First-principles data

| formula | case | functional | remark | mean optical permittivity |
|---|---|---|---|---|
| In-Nb co-doped m-HfO$_{2}$ (P21/c), 3.12 cat% In and 3.12 cat% Nb | stress-free, one quasi-random Hf30InNbO64 cell | LDA | not checked against measurements | 5.05 |
| t-HfO$_{2}$:La (P42/nmc) with 12.5% La on the cation sublattice and 3.12% charge-compensating V_O on the O sublattice | stress-free, one quasi-random Hf28La4O62 cell | HSE06 | not checked against measurements; the tetragonal cell is distorted, and is tetragonal only on average; nearer to cubic than to tetragonal | 4.38 |
| ZrO$_{2}$ in the monoclinic P21/c phase with cation-site fractions of 6.25% La and 6.25% Ga and a compensating O-site vacancy fraction of 3.12% | stress-free, one quasi-random Zr28La2Ga2O62 cell | r2SCAN+rVV10 | not checked against measurements | 4.79 |
| t-ZrO$_{2}$:Pr (P42/nmc) with 6.25% Pr on the cation sublattice and 1.56% charge-compensating V_O on the O sublattice | stress-free, one quasi-random Zr30Pr2O63 cell | LDA | not checked against measurements | 5.53 |
| t-Hf$_{0.5}$Zr$_{0.5}$O$_{2}$:Mg (P42/nmc) with 6.25% Mg on the cation sublattice and 3.12% charge-compensating V_O on the O sublattice | clamped to the polar phase's (001) plane at 0% biaxial strain, in its own lowest orientation, one quasi-random Hf15Zr15Mg2O62 cell | r2SCAN+rVV10 | not checked against measurements; the tetragonal cell is distorted, and is tetragonal only on average | 4.77 |
| Y-W co-doped m-ZrO$_{2}$ (P21/c), 12.5 cat% Y and 6.25 cat% W | stress-free, one quasi-random Zr26Y4W2O64 cell | LDA | not checked against measurements | 5.35 |
| t-Hf$_{0.5}$Zr$_{0.5}$O$_{2}$:La (P42/nmc) with 6.25% La on the cation sublattice and 1.56% charge-compensating V_O on the O sublattice | clamped to the polar phase's (111) plane at +1% biaxial strain, in its own lowest orientation, one quasi-random Hf15Zr15La2O63 cell | LDA | not checked against measurements; the tetragonal cell is distorted, and is tetragonal only on average | 5.29 |
| monoclinic (P21/c) HfO2 with Y on 12.5% of the cation sites, Ti on 6.25% of the cation sites and compensating vacancies on 3.12% of the O sites | stress-free, one quasi-random Hf26Y4Ti2O62 cell | r2SCAN+rVV10 | not checked against measurements | 4.54 |
| t-ZrO$_{2}$:Mg (P42/nmc) with 3.12% Mg on the cation sublattice and 1.56% charge-compensating V_O on the O sublattice | clamped to the polar phase's (111) plane at -2% biaxial strain, in its own lowest orientation, one quasi-random Zr31MgO63 cell | r²SCAN | not checked against measurements | 4.97 |
| polar orthorhombic (Pca21) ZrO2 with Mn on 6.25% of the cation sites and compensating vacancies on 3.12% of the O sites | stress-free, one quasi-random Zr30Mn2O62 cell | r²SCAN | not checked against measurements | 4.98 |
| Al-P co-doped m-HfO$_{2}$ (P21/c), 6.25 cat% Al and 6.25 cat% P | stress-free, one quasi-random Hf28Al2P2O64 cell | HSE06 | not checked against measurements | 4.08 |
| monoclinic (P21/c) Hf0.5Zr0.5O2 with Dy on 12.5% of the cation sites and compensating vacancies on 3.12% of the O sites | stress-free, one quasi-random Hf14Zr14Dy4O62 cell | r²SCAN | not checked against measurements | 4.57 |
| t-ZrO$_{2}$:Al (P42/nmc) with 6.25% Al on the cation sublattice and 1.56% charge-compensating V_O on the O sublattice | clamped to the polar phase's (001) plane at +1% biaxial strain, in its own lowest orientation, one quasi-random Zr30Al2O63 cell | r²SCAN | not checked against measurements; the tetragonal cell is distorted, and is tetragonal only on average | 4.70 |
| tetragonal (P42/nmc) ZrO$_{2}$ doped with Sn on 6.25% of the cation sites, plus uncompensated vacancies on 3.12% of the O sites | stress-free, one quasi-random Zr30Sn2O62 cell | LDA | not checked against measurements | 5.77 |
| polar orthorhombic (Pca21) Hf$_{0.5}$Zr$_{0.5}$O$_{2}$ with Sn on 12.5% of the cation sites | stress-free, one quasi-random Hf14Zr14Sn4O64 cell | r2SCAN+rVV10 | not checked against measurements | 4.85 |
| Ge-doped t-ZrO$_{2}$ (P42/nmc, 6.25% Ge on cation sites) | clamped to the polar phase's (001) plane at -1% biaxial strain, in its own lowest orientation, one quasi-random Zr30Ge2O64 cell | r2SCAN+rVV10 | not checked against measurements | 5.02 |
| Pca2₁ ZrO$_{2}$ with 9.38% Pb on cation sites, compensated by vacancies on 4.69% of O sites | stress-free, one quasi-random Zr29Pb3O61 cell | r2SCAN+rVV10 | not checked against measurements | 5.19 |
| t-Hf$_{0.5}$Zr$_{0.5}$O$_{2}$:Pb (P42/nmc) with 6.25% Pb on the cation sublattice and 3.12% charge-compensating V_O on the O sublattice | stress-free, one quasi-random Hf15Zr15Pb2O62 cell | LDA | not checked against measurements; the tetragonal cell is distorted, and is tetragonal only on average | 5.43 |
| Pca2_1 ZrO$_{2}$:(Al,Ga) with 6.25% Al and 6.25% Ga on the cation sublattice and 3.12% charge-compensating V_O on the O sublattice | stress-free, one quasi-random Zr28Al2Ga2O62 cell | LDA | not checked against measurements; the polar phase is strongly distorted | 5.24 |
| polar orthorhombic (Pca21) HfO2 with Al on 6.25% of the cation sites and compensating vacancies on 1.56% of the O sites | stress-free, one quasi-random Hf30Al2O63 cell | GGA-PBEsol | not checked against measurements | 5.03 |
| t-ZrO$_{2}$:Ca (P42/nmc) with 6.25% Ca on the cation sublattice and 3.12% charge-compensating V_O on the O sublattice | clamped to the polar phase's (001) plane at -2% biaxial strain, in its own lowest orientation, one quasi-random Zr30Ca2O62 cell | GGA-PBEsol | not checked against measurements | 5.44 |
| t-HfO$_{2}$:Al (P42/nmc) with 12.5% Al on the cation sublattice and 3.12% charge-compensating V_O on the O sublattice | clamped to the polar phase's (111) plane at 0% biaxial strain, in its own lowest orientation, one quasi-random Hf28Al4O62 cell | LDA | not checked against measurements; the tetragonal cell is distorted, and is tetragonal only on average | 4.86 |
| P42/nmc-phase HfO$_{2}$ with 6.25% Y cation substitution, charge-compensated by vacancies on 1.56% of O sites, plus uncompensated vacancies on another 1.56% of O sites | stress-free, one quasi-random Hf30Y2O62 cell | r2SCAN+rVV10 | not checked against measurements; the tetragonal cell is distorted, and is tetragonal only on average; the atoms moved further after the cell was relaxed, which leaves some stress | 4.85 |
| Ge-doped t-Hf$_{0.25}$Zr$_{0.75}$O$_{2}$ (P42/nmc, 6.25% Ge on cation sites) | stress-free, one quasi-random Zr23Hf7Ge2O64 cell | r2SCAN+rVV10 | not checked against measurements; the cell is held, and may deform if free | 4.96 |
| Gd-doped monoclinic HfO$_{2}$ (P21/c) with Gd on 12.5% of cation sites and charge-compensating vacancies on 3.12% of O sites | stress-free, one quasi-random Hf28Gd4O62 cell | LDA | not checked against measurements | 4.87 |
| polar orthorhombic (Pca21) Hf$_{0.5}$Zr$_{0.5}$O$_{2}$ with La on 3.12% of the cation sites and Ta on 3.12% of the cation sites | stress-free, one quasi-random Hf15Zr15LaTaO64 cell | GGA-PBEsol | not checked against measurements | 5.35 |
| t-ZrO$_{2}$:Er (P42/nmc) with 6.25% Er on the cation sublattice and 1.56% charge-compensating V_O on the O sublattice | stress-free, one quasi-random Zr30Er2O63 cell | r²SCAN | not checked against measurements | 5.01 |
| tetragonal (P42/nmc) HfO2 with Nd on 12.5% of the cation sites and compensating vacancies on 3.12% of the O sites | stress-free, one quasi-random Hf28Nd4O62 cell | GGA-PBEsol | not checked against measurements; the tetragonal cell is distorted, and is tetragonal only on average; the cell is held, and may deform if free | 5.09 |
| Zn-doped monoclinic ZrO$_{2}$ (P21/c) with Zn on 9.38% of cation sites and charge-compensating vacancies on 4.69% of O sites | stress-free, one quasi-random Zr29Zn3O61 cell | HSE06 | not checked against measurements | 4.38 |
| Ce-substituted ZrO$_{2}$ (monoclinic, P21/c) with a Ce cation fraction of 12.5% | stress-free, one quasi-random Zr28Ce4O64 cell | r²SCAN | not checked against measurements | 5.06 |
| tetragonal (P42/nmc) Hf0.5Zr0.5O2 with uncompensated vacancies on 1.56% of the O sites | stress-free, one quasi-random Hf16Zr16O63 cell | r²SCAN | not checked against measurements | 5.09 |
| t-phase HfO$_{2}$ (space group P42/nmc) with 6.25 cation% Al and 6.25 cation% Ta | stress-free, one quasi-random Hf28Al2Ta2O64 cell | LDA | not checked against measurements; the tetragonal cell is distorted, and is tetragonal only on average | 5.09 |